Simulation summary

With DFT-r2SCAN, we obtain for interstitial C in amorphous MgAl2O4 (mean over sites) (remark: the same calculation in HSE06 failed its lab check; a learned potential made the glass) a (+2/0) level relative to the valence band maximum of 2.41 eV, a (+1/-1) level relative to the valence band maximum of 2.40 eV, a (-1/-3) level relative to the valence band maximum of 3.36 eV, a (+2/-1) level relative to the valence band maximum of 2.44 eV and a (+1/-2) level relative to the valence band maximum of 2.77 eV.

Calculations on amorphous Sn79Al21 oxide with r²SCAN+rVV10 (remark: a learned potential made the glass) yield a harmonic lattice specific heat C$_{V}$ at 100 K of 0.158 J/g·K, a harmonic lattice specific heat C$_{V}$ at 150 K of 0.244 J/g·K, a harmonic lattice specific heat C$_{V}$ at 200 K of 0.313 J/g·K, a harmonic lattice specific heat C$_{V}$ at 250 K of 0.367 J/g·K, a harmonic lattice specific heat C$_{V}$ at 300 K of 0.407 J/g·K and a harmonic lattice specific heat C$_{V}$ at 400 K of 0.459 J/g·K.

With r²SCAN+rVV10, we obtain for Si-Nb-La-O glass (cation ratio Si:Nb:La = 68:27:5) (remark: a learned potential made the glass; the cells have voids) a harmonic lattice specific heat C$_{V}$ at 500 K of 0.745 J/g·K and a harmonic lattice specific heat C$_{V}$ at 600 K of 0.788 J/g·K.

With r²SCAN+rVV10, we obtain for amorphous Hf94Nb6 oxide (remark: a learned potential made the glass) a harmonic lattice specific heat C$_{V}$ at 100 K of 0.116 J/g·K, a harmonic lattice specific heat C$_{V}$ at 150 K of 0.173 J/g·K, a harmonic lattice specific heat C$_{V}$ at 200 K of 0.218 J/g·K, a harmonic lattice specific heat C$_{V}$ at 250 K of 0.252 J/g·K, a harmonic lattice specific heat C$_{V}$ at 300 K of 0.277 J/g·K and a harmonic lattice specific heat C$_{V}$ at 400 K of 0.309 J/g·K.

With DFT-r2SCAN, we obtain for amorphous Al70La30 oxide (remark: a learned potential made the glass) a DC dielectric constant of 14.174.

With r²SCAN+rVV10, we obtain for germanium-antimony-selenium glass (10 at.% Ge, 23 at.% Sb and 67 at.% Se) (remark: a learned potential made the glass; this method failed its lab check; its conductivities tend to be low) an Allen-Feldman thermal conductivity at 300 K of 0.150 W/m·K and a thermal diffusivity a (T = 300 K) of 0.115 mm²/s.

Calculations on Hf$_{25.9}$Sr$_{7.5}$Zr$_{4.1}$O$_{51.8}$N$_{10.6}$ glass with r²SCAN with HSE06's shift (remark: a learned potential made the glass) yield a calculated optical band gap E$_{g}$ from the Tauc plot of 3.909 eV and an index of refraction (n) for 633 nm light of 2.145.

With r²SCAN+rVV10, we obtain for silicon-arsenic-selenium glass (15 at.% Si, 6 at.% As and 79 at.% Se) (remark: a learned potential made the glass) a ρ of 3.806 g cm⁻³, a Young modulus of 12.270 GPa, an average CN of 2.360, an average bond length d$_{avg}$ of 2.337 angstrom and a formation energy relative to the pure elements of -0.150 eV per atom.

With DFT-r2SCAN, we obtain for IGTO glass (In:Sn:Ga = 56:30:14) (remark: a learned potential made the glass) a DC dielectric constant of 14.868.

With r²SCAN+rVV10, we obtain for Si$_{28.3}$Ba$_{15.3}$O$_{25.4}$N$_{31}$ glass (remark: a learned potential made the glass; this method failed its lab check; its conductivities tend to be low) an Allen-Feldman thermal conductivity at 300 K of 0.583 W/m·K and a thermal diffusivity a (T = 300 K) of 0.328 mm²/s.

Calculations on In-Si-Zn-Ga-O glass (cation ratio In:Si:Zn:Ga = 51:29:15:5) with r²SCAN with HSE06's shift (remark: a learned potential made the glass) yield an index of refraction (n) for 633 nm light of 1.879.

Calculations on HZO glass (Hf:Zr = 95:5) with r²SCAN with HSE06's shift (remark: a learned potential made the glass) yield a calculated optical band gap E$_{g}$ from the Tauc plot of 5.415 eV and an index of refraction (n) for 633 nm light of 2.104.

Calculations on amorphous Zn55Si30Ga15 oxide with r²SCAN+rVV10 (remark: a learned potential made the glass) yield a site-averaged Ga Born charge of 2.76 e, a site-averaged O Born charge of -1.83 e, a site-averaged Si Born charge of 3.19 e and a site-averaged Zn Born charge of 2.08 e.

Calculations on amorphous Sn64In17Si10W9 oxide with r²SCAN+rVV10 (remark: a learned potential made the glass) yield a harmonic lattice specific heat C$_{V}$ at 100 K of 0.159 J/g·K, a harmonic lattice specific heat C$_{V}$ at 150 K of 0.235 J/g·K, a harmonic lattice specific heat C$_{V}$ at 200 K of 0.295 J/g·K, a harmonic lattice specific heat C$_{V}$ at 250 K of 0.341 J/g·K, a harmonic lattice specific heat C$_{V}$ at 300 K of 0.375 J/g·K and a harmonic lattice specific heat C$_{V}$ at 400 K of 0.421 J/g·K.

Calculations on (Hf$_{0.58}$Si$_{0.42}$)O$_{2}$ glass with r²SCAN+rVV10 (remark: a learned potential made the glass) yield a ρ of 6.282 g cm⁻³, a Young modulus of 110.153 GPa, an average cation CN of 5.215, an average bond length d$_{avg}$ of 1.943 angstrom and a formation energy relative to the pure elements of -3.364 eV per atom.

With r²SCAN+rVV10, we obtain for amorphous As20In8Se46Te26 (remark: a learned potential made the glass; this method failed its lab check; its conductivities tend to be low) a vibrational thermal conductivity at 600 K in the Allen–Feldman model of 0.143 W/m·K.

With r²SCAN+rVV10, we obtain for Si$_{33.9}$Al$_{8.5}$O$_{11.5}$N$_{46.1}$ glass (remark: a learned potential made the glass) a site-averaged Al Born charge of 2.77 e, a site-averaged N Born charge of -2.39 e, a site-averaged O Born charge of -2.03 e and a site-averaged Si Born charge of 3.24 e.

Calculations on amorphous Si44Ta32Zr24 oxide with r²SCAN+rVV10 (remark: a learned potential made the glass; this method failed its lab check; its conductivities tend to be low) yield a vibrational thermal conductivity at 600 K in the Allen–Feldman model of 0.782 W/m·K.

With r²SCAN+rVV10, we obtain for amorphous Ge35Sn12S53 (remark: a learned potential made the glass) a site-averaged Ge Born charge of 2.23 e, a site-averaged S Born charge of -2.14 e and a site-averaged Sn Born charge of 3.04 e.

Calculations on germanium-tellurium-selenium-sulfur glass (13 at.% Ge, 8 at.% Te, 53 at.% Se and 26 at.% S) with r²SCAN with HSE06's shift (remark: a learned potential made the glass) yield an index of refraction (n) for 1550 nm light of 2.527.

With r²SCAN+rVV10, we obtain for Ta-Ti-Bi-O glass (cation ratio Ta:Ti:Bi = 50:35:15) (remark: a learned potential made the glass; this method failed its lab check; its conductivities tend to be low) a vibrational thermal conductivity at 100 K in the Allen–Feldman model of 0.353 W/m·K, a vibrational thermal conductivity at 150 K in the Allen–Feldman model of 0.494 W/m·K, a vibrational thermal conductivity at 200 K in the Allen–Feldman model of 0.598 W/m·K, a vibrational thermal conductivity at 250 K in the Allen–Feldman model of 0.674 W/m·K, a vibrational thermal conductivity at 400 K in the Allen–Feldman model of 0.802 W/m·K and a vibrational thermal conductivity at 500 K in the Allen–Feldman model of 0.844 W/m·K.

With DFT-r2SCAN, we obtain for amorphous Si94Zr6 oxynitride with 93% N (remark: a learned potential made the glass) a DC dielectric constant of 9.034.

Calculations on Co on Y's site in amorphous Y2O3 with DFT-HSE06 (remark: this method missed its lab check; a learned potential made the glass; only 2 of 5 sites gave a value) yield a SD of vertical charge transition level from E$_{VBM}$ across defect sites (q: 0 → +1) of 0.07 eV and a SD of vertical charge transition level from E$_{VBM}$ across defect sites (q: -1 → -2) of 0.01 eV.

Calculations on Si$_{22}$Sr$_{17.6}$Ca$_{4.4}$O$_{36.4}$N$_{19.6}$ glass with r²SCAN+rVV10 (remark: a learned potential made the glass) yield a ρ of 3.676 g cm⁻³, a Young modulus of 84.282 GPa, an average cation CN of 5.328, an average bond length d$_{avg}$ of 2.251 angstrom and a formation energy relative to the pure elements of -2.518 eV per atom.